| Crystal | Symmetry | Case | Theory | Result |
|---|---|---|---|---|
| CoPt2Cu4 (010) | No. 71 | 3.6 Å thick film | DFT-r2SCAN | work function 4.76 eV |
| YSc3In2N6 | No. 164 | neutral In vacancy, 36-atom host supercell, chemical potentials taken from the elemental phases | r²SCAN+D3(BJ)-ATM | formation energy E_f 5.92 eV |
| Sr2Pt4Si3 (100) | No. 119 | 6.2 Å thick film | DFT-HSE06 | N(E) within ~0.2 eV of EF 0.487 states/eV per atom |
| Ge2SbTe4 (110) | No. 12 | 3.9 Å thick film | DFT (LDA) | N(E) within ~0.2 eV of EF 0.588 states/eV per atom |
| Ti3CuAl2 | No. 10 | neutral antisite Al on the Cu sublattice, 24-atom host supercell, chemical potentials taken from the elemental phases | PET-MAD-S 1.6 (machine-learned potential) | formation energy E_f -0.83 eV |
| BaAgI3 | C2/m | - | DFT-PBEsol | cell length a 14.71 Å; b 10.45 Å; unit cell dimension c 5.079 Å |
| RuCo4Ni3 | No. 47 | neutral antisite Co on the Ru sublattice, supercell of 32 atoms | DFT-r2SCAN | N(E) within ~0.4 eV of EF 0.879 states/eV per atom; degree of spin polarisation around EF -58.91 %; net spin magnetic moment per cell 45.79 Bohr magnetons; largest atomic spin magnetic moment 2.046 Bohr magnetons |
| ordered Zr0.5Ti0.5MoC2 (010) | No. 12 | 7.7 Å thick film | v2-sregTM | work function 3.81 eV |